DFT results

Ruddlesden-Popper ZrBa2S4, V_S^0, site 4e at 0 0 0.16, S-rich by r2SCAN+rVV10 => energy of formation 1.52 eV
Sr2Pb2EuCu3O8 in P4/mmm, (101) surface, ending in 0.5 O (out of CuO2) over half a plane of Cu, CuO1.5 (out of CuO2) and O by r2SCAN => change in distance of the outermost O atoms from the slab midplane on relaxation -0.43 angstrom
orthorhombic BaSi2O5, Ba diffusion via vacancies, ion charge: 2, path: the easiest by r2SCAN on a learned potential's paths => E_m 1.61 eV
luzonite-type In3GaAs4 in P-43m, interstitial As, in the growth that favours it most by r2SCAN+rVV10 with HSE06 band edges => energy of defect formation with the Fermi level at the gap centre 2.34 eV